Simulation summary

DFT (PBEsol) run on alpha-gallium(III) oxide (space group R-3c), (0001) slab, 9.0 Å thick film finished: average distance from each atom to its closest neighbor = 1.880 Å, film thickness measured between the outermost atomic centers = 6.840 Å, separation of the closest pair of atoms = 1.782 Å
DFT (PBE) run on CoPtNi (space group Imm2), (010) slab, 7.3 Å thick film finished: average distance from each atom to its closest neighbor = 2.506 Å, film thickness measured between the outermost atomic centers = 5.410 Å, separation of the closest pair of atoms = 2.488 Å
DFT (PBEsol) run on AlInGa4P4As2 (space group Cm), (010) slab, 5.9 Å thick film finished: average distance from each atom to its closest neighbor = 2.380 Å, film thickness measured between the outermost atomic centers = 4.641 Å, separation of the closest pair of atoms = 2.335 Å
DFT (PBE) run on NiAs-type chromium monotelluride, (10-10) slab, 3.6 Å thick film finished: average distance from each atom to its closest neighbor = 2.810 Å, film thickness measured between the outermost atomic centers = 2.154 Å, separation of the closest pair of atoms = 2.810 Å
r2SCAN meta-GGA run on dinickel boride (space group I4/mcm), (101) slab, 4.8 Å thick film finished: average distance from each atom to its closest neighbor = 2.032 Å, film thickness measured between the outermost atomic centers = 3.502 Å, separation of the closest pair of atoms = 2.030 Å
DFT (PBEsol) run on 2H delafossite silver cobalt oxide, (11-20) slab, 5.7 Å thick film finished: average distance from each atom to its closest neighbor = 1.891 Å, film thickness measured between the outermost atomic centers = 4.185 Å, separation of the closest pair of atoms = 1.812 Å
DFT (PBE) run on Ti3Co2NiSi3 (space group Amm2), (110) surface, 5.2 Å film finished: average distance from each atom to its closest neighbor = 2.316 Å, film thickness measured between the outermost atomic centers = 4.558 Å, separation of the closest pair of atoms = 2.212 Å
PBE+D3(BJ) run on HfSSe (space group P2/m), two-dimensional crystal, 1L finished: average distance from each atom to its closest neighbor = 2.583 Å, z_max − z_min of the atomic positions = 3.249 Å, a = 3.670 Å, b = 6.343 Å
DFT (PBEsol) run on tetrataenite (NiFe), (110) slab, 8.7 Å thick film finished: average distance from each atom to its closest neighbor = 2.439 Å, film thickness measured between the outermost atomic centers = 6.963 Å, separation of the closest pair of atoms = 2.422 Å
DFT (PBEsol) run on chalcopyrite copper indium diselenide (space group I-42d), (110) slab, 10.2 Å thick film finished: average distance from each atom to its closest neighbor = 2.411 Å, film thickness measured between the outermost atomic centers = 8.683 Å, separation of the closest pair of atoms = 2.304 Å
PBE+D3(BJ) run on InSbTe3 (space group R3m), sheet, 1 layer finished: average distance from each atom to its closest neighbor = 2.975 Å, z_max − z_min of the atomic positions = 7.135 Å, a = 4.249 Å
DFT (PBEsol) run on TiCo (space group Pm-3m), (110) slab, 10.4 Å thick film finished: average distance from each atom to its closest neighbor = 2.471 Å, film thickness measured between the outermost atomic centers = 8.431 Å, separation of the closest pair of atoms = 2.350 Å